CHCHCCO* → CHCHC* + CO* on Ru(10$\bar{1}$5) by harmonic transition-state theory on r2SCAN+rVV10//rev-vdW-DF2 (remark: the same calculation in rev-vdW-DF2 missed its lab check on barriers) → 200 °C forward rate constant, log10(k/s⁻¹) 6.7, 300 °C forward rate constant, log10(k/s⁻¹) 8.0, 400 °C forward rate constant, log10(k/s⁻¹) 8.9, log10 of the reverse reaction rate per site in s⁻¹ at unit coverages and 300 °C -2.3